Calculated properties

With HISS, we obtain for V_O near the m-HfO2(001)/a-SiO2 interface (2.5 Å into the monoclinic HfO2 from interface 1, total charge 0, reaction: among the atoms of the O vacancy + H2, a step that breaks Hf-H and forms Hf-H and Hf-H) (remark: one path at one site in one model; the path dips below its end; the products have a lower arrangement; not checked against measurements) an energy of the final state relative to the neutral site alone and H2 in the gas of -0.73 eV.
With r2SCAN+rVV10, we obtain for an O vacancy near the interface of amorphous ZrO2 on amorphous Al2O3 (0.1 Å into the amorphous Al2O3 from interface 1, total charge 0, reaction: the O vacancy + H2 → 2 H on its cations) (remark: one path at one site in one model; not checked against measurements) an energy of the final state relative to the neutral site alone and H2 in the gas of -1.70 eV.